DFT results

| crystal | symmetry | case | method | remark | result |
|---|---|---|---|---|---|
| Ba<sub>2</sub>ZrTiO<sub>6</sub> | Fm-3m, no. 225 | +0.5% strain applied along the [110] axis | DFT (PBEsol) | without LO-TO splitting | ω<sub>max</sub>(Γ) 776 cm-1 |
| MnFeCo<sub>2</sub>Ni<sub>4</sub> | Pmm2, no. 25 | - | DFT (PBEsol) | - | net magnetic moment μ 1.41 Bohr magnetons per atom |